When C$_{17}$H$_{22}$O$_5$S (P1, No. 1) (under 6 GPa) is calculated with RS-DDH, the calculated E$_{gap}$ is 5.51 eV.

When Mn$_6$Te$_5$S (R3, No. 146) (-0.8% [11$\bar{2}$0] uniaxial strain) is calculated with PET-OMat-S (machine-learned potential), the E$_{strained}$ − E$_{unstrained}$ is 0.207 meV per atom and the σ$_{uniaxial}$ (tensile > 0) is -0.377 GPa.

When La$_2$YO$_2$ (I4/mmm, No. 139) is calculated with r²SCAN, the DOS within ~0.2 eV of E$_F$ is 1.025 states/eV per atom.

When BaLaFeSnO6 (Pc) is calculated with r2SCAN+rVV10 (remark: not the ground state), the effective mass of electrons is 2.19 m₀.